At the r²SCAN+D3(BJ) level, As4OS3 (P1, No. 1) (remark: doubtful: the cell and its end members may not have kept one structure) shows an enthalpy of mixing ΔH_mix from the C2/m end members AsS and AsO of 19.49 meV atom⁻¹.